| compound | symmetry | case | theory | remark | E_form [eV] |
|---|---|---|---|---|---|
| lutetium aluminum oxide (Lu3AlO6) | R-3, no. 148 | neutral Al monovacancy (site 2 of 2), 40-atom host supercell, chemical potentials taken from the elemental phases | PBEsol | - | 12.11 |
| cadmium mercury zinc sulfide (CdHg3Zn2S6) | P3m1, no. 156 | neutral S antisite on the Hg site (site 3 of 3), 36-atom host supercell, chemical potentials taken from the elemental phases | HSE06 | - | 2.52 |
| Rb2Ag2ZrSe2Te2 | C2 | neutral Se vacancy, 36-atom cell, from the pure elements | r²SCAN+D3(BJ)-ATM | doubtful: it includes the strain energy of another functional's geometry | 3.58 |
| HfTi4Se8Te2 | P-3m1 | neutral H interstitial, 45-atom cell, from the pure elements | HSE06+D3(BJ) | doubtful: it includes the strain energy of another functional's geometry | 0.34 |